Calculated properties

Crystal	Symmetry	Case	Method	Lifetime of electrons at 2 eV by G0W0 [fs]	Inelastic mean free path of electrons at 2 eV by G0W0 [nm]	Lifetime of holes at 2 eV by G0W0 [fs]	Inelastic mean free path of holes at 2 eV by G0W0 [nm]	Inelastic mean free path of electrons at 5 eV by G0W0 [nm]
CsSc₃Te₄	P-3m1	start: r²SCAN	G₀W₀@r2SCAN	1.6	0.3	11.5	3.8	0.6